[r2SCAN+rVV10] (100) surface of Si0.5Ge0.5 in the 2×1 reconstruction with one H at each end of every dimer, etch step (*Ge)(*Si)(*SiH)Ge(OH) + H2O(g) + H2O(g) → (*Ge)(*Si)Ge(OH)2 + *SiH2 + H2O(g) (H2O breaking the Ge-Si dimer bond, with a second H2O as the proton's relay), initial d(Ge–O) = 1.81 Å, d(Ge–Si) = 2.40 and 2.48 Å, d(Ge–Ge) = 2.45 Å at the reacting Ge, cleaved bond 2.48 Å, cell area 1.22 nm² (remark: one random arrangement of the alloy): ΔE_ZPE (coadsorption of both molecules, before reaction) = 0.20 eV, ΔZPE of reaction (isolated reactants to isolated products) = 0.00 eV
[r2SCAN on r2SCAN+rVV10 geometries] 2H-MoS2:Br (P63/mmc, [Br] = 3.7×10²⁰ cm⁻³, 1% of S sites), bulk vdW solid, neutral dopant array, undoped-host lattice parameters from r2SCAN+rVV10, site point group m, SOC off (remark: not checked against measurements; another form is close in energy, and other methods may prefer it): energy change from undoped to doped crystal for the lowest majority-spin sublevel of the conduction band minimum = -0.345 eV, spectral weight of the lowest sublevel of the split conduction band edge (majority spin) = 10 %, doping-induced shift of the second-lowest majority-spin CBM sublevel = -0.055 eV, majority-spin spectral weight of the second-lowest level of the split bottom of the conduction band = 30 %, doping-induced shift of the third-lowest level into which the conduction band edge splits, majority spin = 0.007 eV, percentage spectral weight of the third-lowest split CBM level, majority-spin channel = 50 %
[PBEsol ΔSCF on HSE06 geometries] Al2O3 film on the Al0.25Ga0.75N(0001) substrate, Ga atom (bonded to 3 N at 1.87 to 1.88 Å; 2.4 Å from the defect's centre; 3.3 Å into the Al0.25Ga0.75N from the interface at the Ga face (0001) of Al0.25Ga0.75N) at an N vacancy (charge +3; 4.0 Å into the Al0.25Ga0.75N from the interface at the Ga face (0001) of Al0.25Ga0.75N) in a stack (remark: atoms' shifts narrowly missed their lab check; one small model of the interface; the glass has partly ordered): Ga 2p binding energy shift with respect to the same atom without the defect = 1.74 eV, Ga 2p core-level shift in the initial-state approximation, with respect to the same atom in the absence of the defect = 2.01 eV, screening part of the defect-induced Ga 2p core-level shift (same atom, with vs. without the defect) = -0.27 eV
[LDA] Mg-doped wurtzite ZnS with Mg on 41.7% of cation sites, zero pressure, single Zn28Mg20S48 SQS realization, uniform (no nucleation or domain walls) switching through the layered hexagonal structure (remark: the same calculation in r2SCAN+rVV10 missed its lab check; real films switch at far lower fields): intrinsic coercive field for forward switching, from the steepest slope of the energy path = 28.4 MV/cm, backward-switching intrinsic Ec, from the steepest gradient of the energy–polarization path = 28.5 MV/cm
[DD-r2SCAN] diamond cubic Si (space group Fd-3m), As on Si's site next to Pt on Si's site, net spin 1 μB at charge 0 and 2 μB at charge -1 (remark: the spin is unsure; such values missed their lab check): Eem^vert (e⁻ capture, initial q = 0) = 0.06 eV, E_abs for electron photoemission to the conduction band from q = -1 (vertical) = 0.30 eV, Eem for hole capture at q = -1 (vertical, if radiative) = 0.85 eV, vertical photoionisation energy for hole release from charge state 0 = 1.08 eV
[r2SCAN+rVV10//rev-vdW-DF2] SiBr3I* → SiBr2I* + Br* on the Mo/Si-terminated (110) surface of tetragonal MoSi2 (remark: not checked against measurements): reaction energy for separately adsorbed reactants and products = -0.72 eV
[r2SCAN+rVV10] otherwise hydrogen-covered germanium (110) surface, reaction C2H4(g) → C2H4* (addition to dangling bonds; one C atom bonds to each site) at two top atoms that face each other across a trough (bare Ge and bare Ge), 1.36 nm² supercell (remark: this method missed its lab check on barriers): activation energy from the adsorbed state = 0.21 eV, transition-state energy relative to the separated reactants = -0.34 eV, reverse activation barrier Ea(rev) = 1.80 eV, overall activation energy, largest rise from any state to a later one = 0.21 eV
[r2SCAN+rVV10] NiF2 surface with (110) orientation, ligand transfer F* + AlCl(CH3)2 → Cl* + AlF(CH3)2, which hands Cl to a top Ni atom (originally bonded to 5 F), 1.20 nm² supercell (remark: not checked against measurements): relative energy of the most stable bound configuration found, referenced to the separated reactants = -2.90 eV